rhombohedral BiSbSnTe4 in R3m, no. 160, two-dimensional crystal, 1L nanosheet by HSE06 hybrid DFT (remark: doubtful) => ionization energy 5.13 eV
W2S3Se in Pm, sheet, 1 layer by PBE+D3(BJ) (remark: doubtful) => ionization energy 5.28 eV
Janus SSeSn in P3m1, no. 156, two-dimensional crystal, 2-layer stack by PBE+D3(BJ) (remark: doubtful) => ionization energy 6.34 eV
orthorhombic O2Zr(100) surface in Pca21, no. 29, 8.0 Å thin film by HSE06@PBE => ionization energy 8.37 eV
KAgSiO3 in C2/c, (001) surface, 10.0 Å film by DFT (PBE) => ionization energy 3.78 eV
Ga2AlAs3 in Imm2, (010) surface, 18.3 Å film by DFT (PBE) => ionization energy 5.06 eV
tetragonal Cl2MgNa4Te2(100) surface in I4/mmm, no. 139, 8.8 Å thin film by DFT (PBE) => ionization energy 4.31 eV
Ge2Sc2SeTe4 in Cm, (010) surface, 11.5 Å film by WC => ionization energy 4.90 eV